TlInF3 (No. 12) was studied in DFT-LDA (remark: doubtful: it includes the strain energy of another functional's geometry), where its ΔEf equals -2.22 eV/atom.

Within DFT (r2SCAN), Cu3NiAl6 (Amm2) is found to have a ΔEf of -0.21 eV/atom.